| crystal | symmetry | system | functional | remark | mean electron effective mass [m_e] |
|---|---|---|---|---|---|
| BrClF4K6 | C2/m, #12 | - | LDA | - | 0.48 |
| La2LuAlO6 | R-3 | - | PBEsol | doubtful | 3.16 |
| AlNbO4 | Cmmm | - | r2SCAN | - | 0.92 |
| KO2SrTl | C2/m, #12 | - | vdW-DF-C09 | - | 0.59 |
| GaGeO3 | P-31m, #162 | - | PBEsol | - | 0.26 |
| B1 barium monotelluride | - | under 1 GPa | PBEsol | - | 0.33 |
| CdSn2I3Br3 | Cm | - | rVV10 | - | 0.39 |
| As2Ba3Cd3H3Sb | R3, #146 | - | HSEsol | - | 0.27 |
| InBN2 | P-4m2 | - | PBEsol | - | 0.16 |
| AlGaNa2S4 | I-4, #82 | - | HSE06 | - | 0.30 |
| Pb2TeBrCl | C2/m | - | MS-B86bl | - | 0.25 |
| As2B4NP | P-4m2, #115 | - | TASK | - | 0.30 |
| Li3NaSe4Zr | P-43m, #215 | - | PBEsol | - | 1.03 |
| SrCa2Te2Se | C2/m | - | PBEsol | doubtful: it relaxed to a cell whose proportions differ from the given one's by over 8% | 0.35 |
| Ga4BAs5 | I-4m2 | - | MGGAC | - | 0.25 |
| LaCu2InO4 | P-3m1 | - | r2SCAN | - | 0.48 |
| O6SbSr2Y | C2/m, #12 | - | TASK | - | 0.55 |
| AsNbRu | F-43m, #216 | - | AK13 | - | 0.31 |
| Au2Li2S4Ti | I-42m, #121 | - | SG4 | - | 0.68 |
| Ga4S7Sr | C2/c, #15 | - | r2SCAN+D4 | - | 0.33 |
| SSeTe2Zn4 | I-42m, #121 | - | LDA | - | 0.10 |
| BaO6Sr5 | C2/m, #12 | - | PBEsol | doubtful | 0.50 |
| RbCs3KF5 | Cm | - | r2SCAN | - | 0.45 |
| AlAuS3Sr | Cmcm, #63 | - | PBEsol | doubtful | 0.32 |
| Cl3HgILi2 | P1, #1 | - | r2SCAN | - | 0.58 |
| SrCa2O3 | P-3m1 | - | LDA | - | 0.50 |
| AlHg2KS4 | I222, #23 | - | PBEsol | - | 0.27 |
| LiZrPtIn | F-43m | - | WC | - | 1.36 |
| InN2Sc | Pmmn, #59 | - | rev-vdW-DF2 | - | 0.86 |
| AsGa4In2NP4 | P1, #1 | - | GAM | - | 0.07 |
| HfO4Zn2 | Fd-3m, #227 | - | r2SCAN+rVV10 | - | 0.34 |
| As3GeMg2PPb | P1, #1 | - | PBEsol | - | 0.05 |